DFT results

With r²SCAN, we obtain for the (010) surface of Mg2TeO5 (Cmcm) a surface energy per unit area of 0.90 J/m².